Simulation summary

We ran r2SCAN meta-GGA on TiPt2 (I4/mmm) and found that its total magnetic moment per atom is 0.0 μ_B/atom.